Compound & Symmetry & Case & Functional & Remark & Result \\
\hline
Ca$_{2}$AsF & P$\bar{3}$m1 & - & GLLB-SC & doubtful & harmonic average of the effective mass of holes over crystal directions 0.581 m0 \\
SnSi$_{2}$O$_{6}$ & C222 & - & DFT-r2SCAN & - & harmonic average of the effective mass of holes over crystal directions 1.979 m0 \\
pyrite-type PtP2 & Pa-3 & +3% biaxial strain in the (001) plane & DFT-PBEsol & doubtful & harmonic average of the effective mass of holes over crystal directions 0.228 m0 \\
CdInGaO$_{4}$ & Imma & -2.25% equibiaxial strain in (100) & DFT-PBE & - & harmonic average of the effective mass of holes over crystal directions 1.297 m0; E(ε) − E(0) 10.61 meV per atom; average of the two in-plane principal stresses (tension taken as positive) -5.556 GPa \\
W2SSe3 & C2/m & +4.5% shear strain between [010] and [100] & SCAN & - & harmonic average of the effective mass of holes over crystal directions 0.837 m0 \\
MoAsF & R3m & uniaxial strain ∥ [1$\bar{1}$00]: +2.25% & rVV10 & doubtful & harmonic average of the effective mass of holes over crystal directions 1.830 m0 \\
Ba$_{3}$HfZr$_{2}$O$_{9}$ & Cmmm & - & DFT-r2SCAN & doubtful & harmonic average of the effective mass of holes over crystal directions 1.252 m0 \\
ZnSiN$_{2}$ & R$\bar{3}$m & - & DFT-r2SCAN & - & harmonic average of the effective mass of holes over crystal directions 0.669 m0 \\
Sn$_{2}$CN$_{4}$ & Aea2 & - & DFT-PBEsol & doubtful & harmonic average of the effective mass of holes over crystal directions 1.191 m0 \\
Sc$_{3}$In$_{2}$Al$_{3}$N$_{8}$ & C2/m & shear strain of +1.12% between the [100] and [010] directions & DFT-PBEsol & doubtful: the differences between the cells may be largely numerical noise or rounding & harmonic average of the effective mass of holes over crystal directions 0.500 m0 \\
MgZn$_{3}$O$_{4}$ & Pmm2 & - & DFT-r2SCAN & doubtful & harmonic average of the effective mass of holes over crystal directions 0.722 m0 \\
HfGe$_{2}$TiO$_{8}$ & C2/m & +2% equibiaxial strain in (010) & DFT-PBEsol & - & harmonic average of the effective mass of holes over crystal directions 1.966 m0; E(ε) − E(0) 9.250 meV per atom; average of the two in-plane principal stresses (tension taken as positive) 7.116 GPa \\